First-principles data

DFT-PBEsol gives the CoCuNi (010) surface (Imm2) (5.4 Å thick film) a N(E) within ~0.2 eV of E_F of 1.362 states/eV per atom, a spin polarization around the Fermi energy of -75.34 % and a maximum spin magnetic moment on a single atom of 1.890 μB.
PBE+D3(BJ) gives a (001) film of SnBi (about 10 Å thick, with Zn for the outermost Sn) (remark: doubtful) a N(E) within ~0.2 eV of E_F of 0.563 states/eV per atom.